At the r²SCAN level, PbSrSn2O6 (No. 123) shows a computed lowest direct bandgap of 2.627 eV.

At the GGA-PBE level, a sheet of GeBi2Te4 shows a computed lowest direct bandgap of 0.671 eV.